DFT results

compound, space group, case, functional, result
InAlNSb, P3m1, -2% [0001] uniaxial strain, PBE, cell volume per atom 22.0 Å3/atom
wurtzite InSb, P63mc, -, LDA, lowest ω_opt(Γ) (< 0 if imaginary) 29.44 1/cm